First-principles data

Q: What does PBEsol on HSE06 geometries give for Sb on Ge's site next to a vacancy of Ge in diamond-cubic Ge (space group Fd-3m) (at the measured lattice, charge 0, spin 1/2, about Cs symmetry, nucleus: Sb with 3 Ge at 2.64 to 2.66 Å, part of the defect, 3.56 Å from the atom with the most spin) (remark: another electronic state than HSE06's)?
A: The C_Q(¹²¹Sb) is 135 MHz and the net spin within the atom's Voronoi cell is 0.033 electrons.

Q: What does PBEsol ΔSCF on r2SCAN+rVV10 geometries give for a C atom (in CH3; bonded to 3 H, and to In of the surface) of the adsorbed product of the step InMe3 → InMe2* + Me* on bare InP (110) substrate (coverage 0.68 per nm²) (remark: not checked against measurements; the product may have lower forms)?
A: The shift in carbon 1s binding energy from that of carbon bonded to 3 H and In in trimethylindium vapour is -1.53 eV.

Q: What does PBEsol on rescaled r2SCAN geometries give for an additional C atom in a-Ta75Si25 (in one cell, at the most stable site, with nearby atoms Ta 2.11, Ta 2.12, Ta 2.19, Ta 2.21, Ta 2.29, Ta 2.31 Å away, without zero-point energy) (remark: not checked against measurements; a learned potential made the glass)?
A: The E_s at the most stable site per atom (diamond reference) is -1.48 eV.

Q: What does PBEsol at r2SCAN's lattice give for nitrogen at the oxygen position neighboring zinc at the copper position (N_O–Zn_Cu) in red copper oxide (Cu2O) (space group Pn-3m) (charge 0, C3v symmetry)?
A: The average distance between the defect N atom and 3 neighboring Cu atoms is 1.813 Å.

Task: estimate the r2SCAN ΔSCF on r2SCAN+rVV10 geometries result for a Cl atom (bonded to Ta, and to Si of the surface; one of 2 alike) of intact adsorbed TaCl5 on Si-terminated bare CoSi2(111) surface (outermost trilayer Si-Co-Si) (coverage 0.91 per nm²) (remark: not checked against measurements; at best metastable, as a reacted form is lower).
Answer: ΔE_B(Cl 2p3/2) + Φ(adsorbate-free surface), relative to the average over 5 Cl bonded to Ta in gaseous TaCl5 -1.74 eV, initial-state part of the Cl 2p3/2 shift (relative to Cl bonded to Ta in gaseous TaCl5, a mean over 5 such atoms, after adding the adsorbate-free surface's work function) 0.64 eV and final-state (screening) part of the Cl 2p3/2 shift (relative to Cl bonded to Ta in gaseous TaCl5, a mean over 5 such atoms, after adding the adsorbate-free surface's work function) -2.38 eV

Task: estimate the harmonic transition-state theory on RPBE//rev-vdW-DF2 result for the decomposition of surface-bound CH3CH2OH to surface-bound CH3CHOH and H on Mo(110) with 8.9 coadsorbed Cl atoms per nm² (1.12 nm² cell) (remark: the layer rearranges into a higher form than its reference, and a lower one may exist; an adsorbed state may be short-lived; only an estimate, as no saddle converged).
Answer: log10 of the site-normalized backward rate constant in s⁻¹ at unit coverages, 300 °C 13.1

Q: What does hybrid DFT (HSE06) give for a strontium vacancy (V_Sr) in antiferrodistortive strontium titanium trioxide (net spin 1 μB at charge -1 and 0 μB at charge -2) (remark: one charge is never the lowest (negative U); depends on the cell's size; may include a distortion of the host itself; from an extrapolated curve; such values missed their lab check)?
A: The Franck–Condon relaxation energy in charge state -1 after a vertical transition from charge state -2 is 1.11 eV and the mean number of phonons emitted (Huang–Rhys factor) on relaxing in charge state -1 from the charge -2 geometry is 46.

Task: estimate the HSE06-D3//r2SCAN+rVV10 result for H2O2 adsorbed on Cl-terminated Si(111), with one Cl on each top Si atom (coverage 0.87 per nm², intact) (remark: not checked against measurements; at best metastable, as a reacted form is lower in r2SCAN+rVV10).
Answer: ΔE_ads (negative means binding) -0.16 eV

Q: What does rev-vdW-DF2 give for NH3 on C2H5/Ru(0001) at a precoverage of 5.9 C2H5/nm² (1.02 nm² cell) (remark: this method missed its lab check on clean surfaces)?
A: The binding energy to the surface (negative if bound) is -0.50 eV and the change in adsorption energy relative to the clean surface (positive = weaker binding) is 0.69 eV.

Q: What does hybrid DFT (HSE06) give for an oxygen-vacancy complex (O_C–V_C) in carbon (C) (space group Fd-3m) (net spin 1 μB at charge +1 and 2 μB at charge 0) (remark: may be a broken-symmetry spin state; such values missed their lab check)?
A: The Franck–Condon relaxation energy in charge state +1 after a vertical transition from charge state 0 is 0.11 eV, the mean number of phonons emitted (Huang–Rhys factor) on relaxing in charge state +1 from the charge 0 geometry is 1.3, the energy of the effective phonon mode at charge +1, 1D configuration coordinate for the +1/0 transition is 86 meV, the Franck–Condon relaxation energy in charge state 0 after a vertical transition from charge state +1 is 0.10 eV, the mean number of phonons emitted (Huang–Rhys factor) on relaxing in charge state 0 from the charge +1 geometry is 1.2 and the energy of the effective phonon mode at charge 0, 1D configuration coordinate for the +1/0 transition is 82 meV.

Q: What does r2SCAN on HSE06 geometries give for fluorine at the oxygen position neighboring yttrium at the germanium position (F_O–Y_Ge) in alpha-quartz germanium(IV) oxide (charge -1, spin 1/2, about C1 symmetry) (remark: this charge is never the stable one)?
A: The net spin magnetization summed over all F sites is 0.13 electrons, the net spin magnetization summed over all Ge sites is 0.47 electrons, the net spin magnetization summed over all O sites is 0.36 electrons and the net spin magnetization summed over all Y sites is 0.04 electrons.

Task: estimate the DFT (r2SCAN) result for an O atom (bonded to 3 In and 1 Zn; 3.58 Å from the defect) at interstitial H (charge -1; as H on metal; nearest metals Zn at 1.7 Å, In at 1.9 Å, In at 2.7 Å, In at 3.3 Å and Ga at 3.3 Å) in amorphous In-Ga-Zn-O (In:Ga:Zn = 5:1:3) (remark: such values missed their lab check; a learned potential made the glass; usually not the lowest form at this charge).
Answer: NQCC C_Q for ¹⁷O 1.70 MHz and electric-field-gradient (EFG) asymmetry η 0.66

Q: What does hybrid DFT (HSE06) give for nitrogen at the carbon position neighboring a silicon vacancy (N_C–V_Si) in 3C-carborundum (3C polytype, charge -1, spin 1, about C3v symmetry, nucleus: Si with 4 C at 1.87 to 1.89 Å, 4.64 Å from the atom with the most spin, mean of 3 alike) (remark: the isotropic part lacks core polarization)?
A: The weakest principal silicon-29 hyperfine coupling is -1.01 MHz, the intermediate-magnitude principal value of the ²⁹Si hyperfine tensor is -1.06 MHz and the silicon-29 hyperfine interaction along the principal axis of strongest coupling is -2.05 MHz.

Q: What does DFT (r2SCAN) give for an isolated 1.24 nm thick (010) slab of titanium disilicide (TiSi2) (space group Fddd) (with a the shortest axis and c the longest, 18 atomic layers, both faces Si-terminated and cut 0.72 Å above the next Ti layer, with 4.9 F atoms/nm² adsorbed in an ordered layer on the top face) (remark: this method missed its lab check on elements' work functions)?
A: The (Φ_top + Φ_bottom)/2 is 5.19 eV.

Task: estimate the r2SCAN on r2SCAN+rVV10 geometries result for the reaction Nb-O + H2S → Nb-SH + H-O of one molecule with one Nb-O bond in Nb2O5 glass (at one 3.39 Å bond picked for a low transition state, with the attacked Nb bonded to 5 O, and the leaving O to 2 Nb at angles of 113° and 134° to the bond) (remark: not checked against measurements; a learned potential made the glass; other bonds change too; the search is unsure in glasses with a metal; counted from a lower form of the glass).
Answer: energy of the unreacted molecule adjacent to the bond vs. the isolated molecule and guest-free glass 0.13 eV

Q: What does DFT (r2SCAN) give for an O atom (bonded to 1 In, 1 Ga and 1 Zn at 1.92 to 2.14 Å) in amorphous In-Ga-Zn-O (In:Ga:Zn = 2:1:1) (defect-free, quenched sample 8) (remark: such values missed their lab check; a learned potential made the glass)?
A: The NQCC C_Q for ¹⁷O is 5.57 MHz and the electric-field-gradient (EFG) asymmetry η is 0.60.

Q: What does DFT (r2SCAN) give for an H atom (neighbours In at 1.81 Å (which has 5 O); nearest O at 2.51 and 2.70 Å) at interstitial H (charge -1; as H on metal; nearest metals In at 1.8 Å, In at 2.6 Å, In at 2.9 Å, In at 3.0 Å and In at 3.1 Å) in amorphous In-Ga-Zn-O (In:Ga:Zn = 10:1:1) (remark: such values missed their lab check, which had only other elements; a learned potential made the glass; the structure isn't a minimum in HSE06; usually not the lowest form at this charge)?
A: The C_Q (e²qQ/h) of ²H is 0.048 MHz and the electric-field-gradient (EFG) asymmetry η is 0.04.

Task: estimate the DFT (r2SCAN) result for a Ga atom (bonded to 5 O; to 4 O without the defect; 3.93 Å from the defect) at an O vacancy holding one H (charge +1; as H on metal; the missing O was bonded to 2 Ga and 2 Zn; nearest metals Ga at 2.2 Å, Zn at 2.4 Å, Ga at 2.4 Å, Zn at 2.6 Å and Ga at 3.5 Å) in non-crystalline Ga-Zn oxide of metal composition Ga:Zn = 2:1 (remark: not checked against measurements; a learned potential made the glass; without the cell's charged background, about 0.2 eV higher per unit of positive charge; with the core hole its sign may differ).
Answer: initial-state gallium 1s core-electron binding energy minus its mean value in the film without defects 0.36 eV and initial-state Ga 1s core-level binding energy shift relative to the same atom in the defect-free structure -0.21 eV

Task: estimate the r2SCAN+rVV10 result for a rearranged form of fluorinated hexagonal La2O3(0001), with F, after adsorbing 6.7 HF per nm² (1.20 nm² cell) (remark: a rebuilt layer, which a real surface needn't reach; from a provisional projection).
Answer: avg. ICOHP of intact La–F/La–O back bonds, before modification, surface La binding 1 added F -3.21 eV and mean back-bond ICOHP after the modification step for surface lanthanum bearing 1 added F (intact bonds to fluorine and oxygen only) -3.07 eV

Task: estimate the r2SCAN+rVV10 on rescaled PBEsol geometries result for the step along [1-10] on the (110) surface of WSi2 (C11b structure, unreconstructed, one layer high) (remark: this method missed its lab check; not converged with the slab's thickness or the k-mesh; the unreconstructed terrace may be unstable against steps).
Answer: isolated-step energy per unit length (extrapolated from terrace widths of 7.8 to 15.6 Å) 1.0 meV/Å

Task: estimate the r2SCAN on HSE06 geometries result for osmium at the titanium position (Os_Ti) in rutile titanium(IV) oxide (space group P42/mnm) (charge +1, spin 3/2, about D2h symmetry, nucleus: Ti with 6 O at 1.91 to 2.01 Å, 3.6 Å from the atom with the most spin, mean of 4 alike).
Answer: net spin within the atom's Voronoi cell 0.015 electrons

Q: What does r2SCAN ΔSCF on r2SCAN+rVV10 geometries give for a C atom (in CHCuO2; bonded to H, 2 O and Cu) of the adsorbed product of the step O-Cu(hfac)* + HCOOH → O-Cu(O2CH)* + Hhfac (earlier: Cu(hfac)2 binds at O-H and loses hfac as Hhfac) on α-cristobalite SiO2(101) with 4.9 single silanols per nm² (coverage 0.61 per nm²) (remark: not checked against measurements; the product may have lower forms; less sure, as electrons probably drifted into a level that the hole pulls down)?
A: The C 1s core-level binding energy shift ΔE_B referenced to C coordinated by H and 2 O in the free HCOOH molecule is -1.22 eV and the core-hole screening (final-state) term of the C 1s shift relative to C bonded to H and 2 O in gaseous HCOOH is -1.55 eV.

Task: estimate the DFT (LDA) result for bilayer WSi2N4 with parallel layers, slid halfway from AbBcBbA BcCaCcB toward AbBcBbA CaAbAaC stacking (under a vertical pressure of 4 GPa, sites lettered from the bottom, anions in capitals) (remark: not checked against measurements).
Answer: energy (enthalpy) relative to AbBcBbA BcCaCcB stacking 25.88 meV per unit cell and spacing of the atomic planes bounding the van der Waals gap 2.767 Å

Task: estimate the r2SCAN molecular dynamics result for the recoil ejection of HfF from the surface of hydroxylated monoclinic HfO2(001), with 7.6 bridging OH per nm², then modified (added HF: 5.7 per nm²) (kick along the outward normal to the group HfF as a whole, which has 5 Hf-O and 1 Hf-F bonds to the surface and whose Hf lies 1.93 Å below the highest atom, 1.06 nm² cell at 0 K, one trajectory after a recoil of 13.02 eV, the departing fragment being the kicked atoms with any ligands that hung on them, less any that have broken away) (remark: may be off, as the trajectory didn't conserve energy well).
Answer: surface-ward force on the departing fragment at 14.8 fs 5.66 eV/Å, surface-ward force on the departing fragment at 31.3 fs 4.89 eV/Å, surface-ward force on the departing fragment at 50.8 fs 4.60 eV/Å, surface-ward force on the departing fragment at 73.3 fs 4.56 eV/Å, surface-ward force on the departing fragment at 103.3 fs 2.11 eV/Å and surface-ward force on the departing fragment at 148.3 fs 0.40 eV/Å

Task: estimate the DFT (r2SCAN) result for Li on Al's site next to Y on Al's site in wurtzite AlN (space group P63mc) (charge -2, atom: Y with 5 N at 2.08 to 2.74 Å, part of the defect).
Answer: QTAIM atomic charge of Y in the ground state 1.94 e

Q: What does DFT (r2SCAN) give for the recoil ejection of Ni from the surface of bare NiO(100) slab (kick along the outward normal to the Ni atom, which has 5 Ni-O bonds to the surface and lies 0.01 Å below the highest atom, 1.38 nm² cell at 0 K)?
A: The mean nickel-oxygen bond length to the surface before the kick is 2.07 Å, the Bader charge on the kicked Ni atom before the kick is 1.21 e and the mean Bader charge on the bonded O neighbors before the kick is -1.21 e.

Task: estimate the PBE0-D3(BJ)//ωB97X-D3(BJ) result for the ligand-exchange pathway from NbCl5 + GeH4 to NbHCl4 + GeH3Cl in the gas phase (remark: not checked against measurements).
Answer: heat of reaction ΔH at 298 K 36.8 kJ mol⁻¹

Task: estimate the PBEsol ΔSCF on r2SCAN+rVV10 geometries result for a surface Ir atom (bonded to 9 Ir, and to Ti of the adsorbate; 0.1 Å above the adsorbate-free surface's top heavy atom) beside the adsorbed product of the step TiCl4 → TiCl3* + Cl* on bare Ir(111) slab (coverage 0.98 per nm²) (remark: its lab check passed, but had no case like this; the product may have lower forms).
Answer: Ir 4f7/2 binding energy (referenced to the Fermi level, calibrated to one measured line) 60.54 eV and Ir 4f7/2 relative binding energy (substrate line set to zero) -0.27 eV

Task: estimate the r2SCAN on HSE06 geometries result for aluminum at the hafnium position neighboring gallium at the hafnium position (Al_Hf–Ga_Hf) in hafnium zirconate (HfZrO4) (space group Pc) (polar orthorhombic phase, Hf and Zr in alternate (001) planes, charge -1, spin 1/2, about C1 symmetry, nucleus: Al with 6 O at 1.85 to 2.04 Å, part of the defect, 1.85 Å from the atom with the most spin) (remark: this charge is never the stable one).
Answer: e²qQ/h of ²⁷Al -6.08 MHz and net spin within the atom's Voronoi cell -0.009 electrons

Task: estimate the transition-state theory on RPBE//r2SCAN+rVV10 result for the reaction O-H* + AlCl3 → O-AlCl2* + HCl (first ligand exchange) on chlorinated α-Al2O3(0001), with 5.1 terminal Cl and 5.1 bridging OH per nm² (1.37 nm² cell) (remark: r2SCAN+rVV10 missed its lab check on barriers; a higher saddle may lie on the way; this method's largest rise lies between other states).
Answer: log10 of the pseudo-first-order rate constant (s⁻¹) for reaction of a free site with the gas at 1 Torr and 100 °C -42.4, log10 of the pseudo-first-order rate constant (s⁻¹) for reaction of a free site with the gas at 1 Torr and 200 °C -33.6, log10 of the pseudo-first-order rate constant (s⁻¹) for reaction of a free site with the gas at 1 Torr and 300 °C -27.8 and log10 of the pseudo-first-order rate constant (s⁻¹) for reaction of a free site with the gas at 1 Torr and 400 °C -23.7

Q: What does r2SCAN+rVV10 give for polar o-ZrO2 with 12.5% of the cations replaced by Gd and 3.12% of the O sites left vacant as compensation ((001) film at +2% biaxial strain, one quasi-random Zr28Gd4O62 cell) (remark: a more distorted form of the stress-free polar phase is lower)?
A: The cell volume divided by the number of cation sites is 35.89 Å^3, the mean anion polar displacement (fluorite reference) is 0.232 Å and the mean biaxial stress (tension positive) is 7.3 GPa.

Q: What does DFT (r2SCAN) give for an O atom (of a hydroxyl; neighbours In at 2.12 Å (which has 6 O), In at 2.28 Å (5 O); H at 0.984 Å; 0.98 Å from the defect) at interstitial H (charge -1; as a hydroxyl; nearest metals Ga at 2.4 Å, In at 2.5 Å, In at 2.6 Å, Ga at 2.9 Å and In at 3.1 Å) in amorphous In-Ga-Zn-O (In:Ga:Zn = 3:1:1) (remark: not checked against measurements; a learned potential made the glass; it may ionize in a larger cell; metals trap two of the electrons, and in HSE06 such forms are almost never as stable as charge +1; includes a lasting rearrangement of the glass; without the cell's charged background, about 0.2 eV higher per unit of positive charge; with the core hole its sign may differ)?
A: The initial-state oxygen 1s core-electron binding energy minus its mean value in the film without defects is -0.17 eV and the initial-state O 1s core-level binding energy shift relative to the same atom in the defect-free structure is -0.20 eV.